| formula | case | functional | remark | EA (adiabatic) [eV] | VDE (anion) [eV] |
|---|---|---|---|---|---|
| gaseous AlMe2(OiPr) | name: isopropoxodimethylaluminium (DMAI) | CCSD(T)//ωB97X-D3(BJ) | not checked against measurements; the ion is at best metastable | -0.02 | 0.76 |